First-principles data

Calculations on Mo at the Al position in wurtzite aluminium nitride (space group #186) (charge +2, spin 1/2, about Cs symmetry) with r²SCAN on HSE06 geometries yield a summed spin population Σρ(Al) of 0.07 electrons, a summed spin population Σρ(Mo) of 0.75 electrons and a summed spin population Σρ(N) of 0.18 electrons.
With PBEsol on HSE06 geometries, we obtain for the C–Mg complex (C_O–Mg_Al) in α-aluminum(III) oxide (charge 0, spin 1/2, about C1 symmetry) a summed spin population Σρ(Al) of 0.08 electrons, a summed spin population Σρ(C) of 0.66 electrons, a summed spin population Σρ(Mg) of 0.03 electrons and a summed spin population Σρ(O) of 0.24 electrons.